Calculated properties

[RPBE//rev-vdW-DF2] chain-C6 adsorbed on Mo(110), chain-C6: a chain of bare carbon atoms (remark: the same calculation in rev-vdW-DF2 missed its lab check): formation energy (against CH4(g) and H2(g)) = 8.49 eV
[DFT-r2SCAN] substitutional fluorine impurity (F_O) in amorphous InGaZnO4, at an O site originally bonded to Ga at 1.92 Å, Zn at 2.00 Å, Ga at 2.11 Å, In at 2.25 Å, Fermi level at the conduction band minimum, against ½F2 and ½O2 (remark: a learned potential made the glass; not checked against measurements; one site in one model; in a larger cell the conduction band may take its electrons): formation energy (charge -1) = 0.72 eV
[rev-vdW-DF2] Ru(cyclo[CCHCHCHCHCH])(chd) adsorbed on Ru(0001), chd: 1,3-cyclohexadiene (remark: this method missed its lab check): formation energy (against Ru(s), CH4(g) and H2(g)) = 10.14 eV
[optB88-vdW//rev-vdW-DF2] Rh(cyclo[C(CH2)CHCHCHCH])(chd) adsorbed on Rh(111), chd: 1,3-cyclohexadiene (remark: the same calculation in rev-vdW-DF2 missed its lab check): formation energy (against Rh(s), CH4(g) and H2(g)) = 10.03 eV